## PtSSe [F-43m]
r²SCAN+rVV10 results
bulk modulus B_0: 57 GPa

## AlGa₂Pt₂ [P3m1]
DFT-r2SCAN results
bulk modulus B_0: 164 GPa

## ordered Cs₀.₅K₀.₅I [Fd-3m]
DFT-HSE06 results
theoretical smallest direct band-gap energy E_g,dir: 4.94 eV

## CaPt2AuO6 [Cmmm]
DFT-r2SCAN results
theoretical band gap: 0.00 eV